Calculated properties

Crystal & Space group & System & Functional & Remark & Result \\
\hline
hydroxyl-terminated hexagonal La$_{2}$O$_{3}$(0001) with a surface OH density of 10.0 nm⁻² & - & surface O atom (bonded to H and 3 La, and to Al of the adsorbate; 0.1 Å above the adsorbate-free surface's top heavy atom) beside the adsorbed product of the step O-H* + O-AlMeCl* → (O)2AlCl* + CH4 (earlier: AlMe2Cl monomer binds at O-H and loses Me as CH4), at a coverage of 0.83/nm² & r2SCAN ΔSCF on r2SCAN+rVV10 geometries & its lab check passed, but had no case like this; one of several forms of this termination; the surface is metastable, as it has a lower form; the product may have lower forms; a little less sure, as it converged slowly & O 1s binding energy (referenced to the vacuum level of the adsorbate-free surface, calibrated to one measured line) 535.51 eV \\
amorphous In-Ga-Zn oxide (In:Ga:Zn = 1:3:2) & - & O atom (neighbours Ga at 1.82 Å (which has 4 O), Zn at 1.90 Å (4 O), In at 2.18 Å (5 O); 3.05 Å from the defect) at an O vacancy (charge 0; the missing O was bonded to 2 Ga and 1 Zn; nearest metals Ga at 1.7 Å, Ga at 1.7 Å, Zn at 2.8 Å, Ga at 3.2 Å and Ga at 3.3 Å), 1 eV broadening, energy scale calibrated to ZnO's measured peak & LAK with a full core hole on r2SCAN geometries & such values missed their lab check; a learned potential made the glass & oxygen K-edge XAS onset (0.25 Mb cross-section threshold) 531.90 eV; O K-edge XAS intensity-weighted average energy (IWAE, 528–548 eV) 538.33 eV; energy position of peak 1 of 2 in the O K-edge X-ray absorption near-edge structure 533.1 eV; hν at the 2nd of 2 O K-edge absorption maxima 536.3 eV \\
missing oxygen atom in amorphous Sn-Zn oxide with an Sn-to-Zn atomic ratio of 1:1 & - & mean value over the sites & DD-PBE0 & a learned potential made the glass; not checked against measurements; some of its traps are shallow in r2SCAN, and may ionise in a larger cell & E$_{CBM}$ - E(+2/0) 0.36 eV; trap depth below E$_{C}$ of the (+2/0) level, after any downhill migration hop in each charge state 0.11 eV; +2/0 thermodynamic charge-state transition level below the conduction band minimum, one site for both charges 0.51 eV \\
S at the transition state for diffusion into the ferromagnetic Co(0001) surface & - & 2.1 S·nm⁻², surface ⇄ 2.15–4.3 Å subsurface, most stable sites & rev-vdW-DF2 & the saddle leads to a state with a displaced host atom & largest shift in a host atom's position 3.77 angstrom; energy cost of distorting the host lattice 5.41 eV \\
amorphous indium gallium oxide with an atomic In:Ga ratio of 1:2 & - & O atom (bonded to 1 In and 2 Ga; 3.78 Å from the defect) at interstitial H (charge +1; as a hydroxyl; nearest metals Ga at 2.4 Å, Ga at 2.4 Å, Ga at 3.0 Å, Ga at 3.1 Å and In at 3.4 Å) & HSE06 on r2SCAN geometries & such values missed their lab check; a learned potential made the glass & ¹⁷O C_Q 6.37 MHz \\
TiN(111), with a full layer of O in the places of the next N, and H on one O in three & - & Si atom (in Cl5Si2; bonded to 2 Cl and Si, and to O of the surface) of the adsorbed product of the step O-H* + Si2Cl6 → O-Si(SiCl3)Cl2* + HCl (SiCl3 = trichlorosilyl), coverage 1.08 per nm² & PBEsol ΔSCF on r2SCAN+rVV10 geometries & not checked against measurements; an idealized termination; the product may have lower forms & work-function-corrected Si 2p3/2 BE shift (adsorbate-free surface Φ added) relative to Si bonded to 3 Cl and Si in gas-phase Si$_{2}$Cl$_{6}$ -2.72 eV \\
tantalum phosphide (TaP) & I4$_{1}$md & free-standing (100) nanofilm (thickness 1.83 nm), decomposed using atomic-sphere projections, conduction along [010] at 300 K, film of 11 atomic planes & r2SCAN & magnetic here, unlike the bulk, perhaps spuriously; functionals differ widely on its moments; very sensitive to the Fermi level & ballistic conductance projected onto layer 1 from the top (Ta + P), normalized to the total 16.8 %; ballistic conductance projected onto layer 2 from the top (Ta + P), normalized to the total 9.7 %; ballistic conductance projected onto layer 3 from the top (Ta + P), normalized to the total 8.5 %; ballistic conductance projected onto layer 4 from the top (Ta + P), normalized to the total 5.7 %; ballistic conductance projected onto layer 5 from the top (Ta + P), normalized to the total 6.4 %; ballistic conductance projected onto layer 6 from the top (Ta + P), normalized to the total 5.8 % \\
corundum (Al$_{2}$O$_{3}$) & - & Al-site vanadium, charge -1, spin 3/2, about C3 symmetry, nucleus: V with 6 O at 2.03 to 2.08 Å, part of the defect and with the most spin & HSE06 & transition-metal guests' couplings missed their lab check; the orbital term is left out, and may be large & A(⁵¹V) principal value (smallest in magnitude) -129 MHz; intermediate-magnitude principal value of the ⁵¹V hyperfine tensor -132 MHz; largest-magnitude principal value of the ⁵¹V hyperfine tensor -132 MHz; core-polarization contribution to the isotropic ⁵¹V hyperfine coupling constant -224 MHz \\
F absorbed interstitially just beneath the NiSi(010) surface with Ni/Si termination & - & axis order b < a < c, 1.7 nm⁻² of F, most stable site (depth ≤ 2.15 Å) & r2SCAN+rVV10 on rescaled rev-vdW-DF2 geometries & the same calculation in rev-vdW-DF2 missed its lab check on pure metals; metastable, as a structure with a displaced host atom lies lower & fluorine incorporation energy for μ_F = E(HF) − ½ E(H$_{2}$) (gas-phase references, negative if exothermic) 2.34 eV; ΔE relative to on-surface F 4.08 eV \\
monoclinic Ga$_{2}$O$_{3}$ & - & C–Ti defect pair (C$_{O}$–Ti$_{Ga}$), charge 0, spin 1/2, on the Ga site with 6 O at a mean 2.00 Å and the O site with 3 Ga at a mean 1.87 Å, about Cs symmetry, nucleus: O with 3 Ga at 1.84 to 1.95 Å, 2.68 Å from the atom with the most spin & HSE06 & this charge is never the stable one & smallest-magnitude principal value of the ¹⁷O hyperfine tensor -19.3 MHz; ¹⁷O A-tensor eigenvalue of intermediate magnitude -19.4 MHz; largest-magnitude principal value of the ¹⁷O hyperfine tensor -41.8 MHz; core spin-polarisation contribution to A$_{iso}$(¹⁷O) 5.90 MHz \\
amorphous gallium zinc oxide with an atomic Ga:Zn ratio of 2:1 & - & Zn atom (bonded to 4 O; 2.69 Å from the defect) at an O vacancy holding two H (charge +2; as one H on metal and a hydroxyl; the missing O was bonded to 2 Ga and 2 Zn; nearest metals Ga at 1.9 Å, Zn at 1.9 Å, Ga at 2.4 Å, Zn at 2.5 Å and Zn at 3.3 Å) & LAK on r2SCAN geometries & such values missed their lab check; a learned potential made the glass & C_Q (e²qQ/h) of ⁶⁷Zn 14.5 MHz \\
N(ads) on Ir(111) with an existing CH$_{2}$CHCH$_{2}$ coverage of 2.9 nm⁻² & - & supercell area of 1.03 nm² & RPBE//rev-vdW-DF2 & the same calculation in rev-vdW-DF2 missed its lab check on clean surfaces & formation energy relative to NH$_{3}$(g) and H$_{2}$(g) 0.91 eV; weakening of adsorption relative to the clean surface (positive if weaker) 0.01 eV \\
W–O bond cleavage in WO$_{2}$(OH)-OWO$_{2}$OH (a cluster model of WO$_{3}$) by F⁻ in aqueous solution & - & 1 extra explicit water, etchant concentration 1 mol dm⁻³, route on which the metal binds the new group first & ωB97M-V/SMD//B3LYP-D4 & this method missed its lab check; includes the metal's uptake of water; the metal may hold too few waters; with so few waters the separated reactants lie too high, so the etchant seems too reactive; forms with a further bridge, which can be much lower, were left out & ΔG of the reactant complex vs. separated reactants (25 °C) -62.3 kJ/mol; relative Gibbs energy of TS1 (W-F bond forming and H transfer, 25 °C, separated reactants taken as zero) -54.0 kJ/mol; ΔG(INT) relative to isolated reactants (bond unbroken, new metal-bound group other than H₂O, T = 25 °C) -101.3 kJ/mol; ΔG(separated reactants → product complex) at 25 °C -61.6 kJ/mol \\
the aqueous cleavage of the Hf-N bond of HfF3-NH2 (a cluster model of the oxidised surface of a nitride of Hf) by HF2⁻ & - & 3 further explicit waters, etchant at 1 mol/L, a path on which the metal first binds the new group & ωB97M-V/C-PCM//B3LYP-D4 & this method missed its lab check; includes the metal's uptake of water; the metal may hold too few waters & ΔG of the reactant complex vs. separated reactants (25 °C) -191.4 kJ/mol; relative Gibbs energy of TS1 (Hf-F bond forming and H transfer, 25 °C, separated reactants taken as zero) -162.1 kJ/mol; G$_{rel}$ of the 1st intermediate (intact bond, new metal-bound group other than H2O, T = 25 °C, referenced to separated reactants) -224.7 kJ/mol; Gibbs free energy of TS2 (Hf–F bond formation) relative to the separated reactants at 25 °C -193.1 kJ/mol; second-intermediate free energy referenced to the free reactants (bond not yet broken, entering group other than water bonded to the metal, 25 °C) -260.2 kJ/mol; ΔG‡ for Hf-N bond cleavage via TS3 measured from the separated reactants at 25 °C -221.1 kJ/mol \\
an O vacancy with added H near the interface of monoclinic HfO2(001) on amorphous SiO2 & - & 1.5 Å into the monoclinic HfO2 from interface 1 & HISS & one site in one model; the defect moves or rebonds away from this site; its rebonding leaves an atom further out short of a bond; not checked against measurements & energy released on binding a free H atom, with the defect in charge state 0 both before and after 2.19 eV \\
cubic GaP & - & vacancy–H defect pair (V$_{P}$–H$_{i}$), charge +2, C3v symmetry, local vibrational mode: the 2nd highest of 2, a bend or wag of H across its bond to Ga, 2-fold degenerate & r2SCAN & - & harmonic vibrational frequency 543 cm⁻¹; harmonic mode frequency ω (64-site supercell, Brillouin zone sampled at one point) 550 cm⁻¹ \\
adsorbed cyclic C(CHCH$_{3}$)CHCHCHCH on the CoSi$_{2}$(110) surface exposing both Co and Si & - & - & r2SCAN+rVV10//rev-vdW-DF2 & the same calculation in rev-vdW-DF2 missed its lab check on binding energies & ΔG$_{ads}$ (harmonic approximation, 200 °C, 10 Pa) -1.03 eV; ΔG$_{ads}$ (harmonic approximation, 300 °C, 10 Pa) -0.71 eV; ΔG$_{ads}$ (harmonic approximation, 400 °C, 10 Pa) -0.38 eV \\
tantalum nitride (TaN) & P$\bar{6}$m2 & V_N–I complex, I coordinated by 6 Ta and 8 N & r2SCAN & - & nearest I–Ta separation 2.46 angstrom; nearest I–N separation 2.96 angstrom; d(I–V_N) with the vacancy at the nearest ideal N site 0.00 angstrom \\
diamond cubic Si & Fd$\bar{3}$m & C–N defect pair (C$_{Si}$–N$_{i}$), total magnetization (μB): 0 for q = +1, 1 for q = 0 & DD-r2SCAN & the carrier changes its orbital on the way; from an extrapolated curve; such barriers missed their lab check, and real ones can be far lower & classical h⁺ capture barrier (CCD curve crossing, q$_{initial}$ = 0) 0.02 eV \\
(110)-stacked superlattice of perovskite-structured CaTiO$_{3}$ and CaZrO$_{3}$ & - & alternating 1 and 1 cation layers, stress-free, space group P21/c & r2SCAN+rVV10 & not checked against measurements & largest O displacement magnitude u$_{max}$ from ideal positions 0.62 angstrom \\
α-cristobalite SiO2(101) with 4.9 single silanols per nm² & - & reaction B-O-H* + TiCl4 → B-O-TiCl3* + HCl (next cycle's ligand exchange; following O-H* + BCl3 → O-BCl2* + HCl and then O-BCl2* + H2O → O-BCl(OH)* + HCl and then O-BCl(OH)* + H2O → O-B(OH)2* + HCl; the grafted B is bonded to one O of the surface), 1.63 nm² cell & transition-state theory on HSE06-D3(BJ)//r2SCAN+rVV10 & r2SCAN+rVV10 missed its lab check on barriers & base-10 logarithm of the forward reaction rate constant (s⁻¹) from the adsorbed complex at 300 °C 6.5; base-10 logarithm of the forward reaction rate constant (s⁻¹) from the adsorbed complex at 400 °C 7.5 \\
cubic Y$_{2}$O$_{3}$ & - & N–N defect pair (N$_{O}$–N$_{O}$), charge +2, C2 symmetry, local vibrational mode: the only one, mainly a stretch of N-N & HSE06 at r2SCAN's lattice & its lab check passed, but had no case like this & harmonic vibrational frequency 1510 cm⁻¹ \\
Ta-doped ZnO (P63mc, 6.25% of Zn sites substituted, 2.6×10²¹ cm⁻³) & - & neutral-dopant supercell, cell held at the pristine r2SCAN lattice, point symmetry 1 at the site, spin-orbit coupling omitted & LAK on r2SCAN geometries & not checked against measurements & theoretical undoped host band gap 1.464 eV \\
BN & F$\bar{4}$3m & B-site Fe, defect charge -2, spin moment 3 μ$_{B}$, phonon-electron scattering not included & PBEsol (partly with r2SCAN force constants) + T-matrix and Boltzmann transport & the same calculation in r2SCAN missed its lab check on dopants that give free carriers; the defect's scattering is probably a little low; leaves out scattering by the defect's spin or reorientation; from a small supercell, whose images affect the defect strongly & defect concentration for a 10% reduction in lattice thermal conductivity at 300 K 3.1e+18 per cm³; defect concentration for a 50% reduction in lattice thermal conductivity at 300 K 5.2e+19 per cm³ \\